Computed values

Task: estimate the PBEsol with a finer k-mesh on r2SCAN+rVV10 geometries result for a short-circuited Pt(111)/wurtzite AlN(0001)/Pt(111) capacitor (8 cation planes thick, fcc Pt strained to fit the film, abrupt single-domain model, with 1/3 N added for each outermost cation at its top interface, polarized toward the top interface) (remark: not checked against measurements; an electrode reconstructed; an electrode reconstructed in the reference capacitor; includes any change in the interface's reconstruction).
Answer: energy change from the stoichiometric interface (relative to N2 at 0 K, uncorrected) 1.11 eV per N added